Simulation summary

Q: What does HSE06 give for the (100) face of KNaNbOF$_{5}$ (space group P4/nmm) (8.9-Å-thick slab)?
A: The calculated lowest direct band-gap energy E$_{dir}$ is 5.909 eV.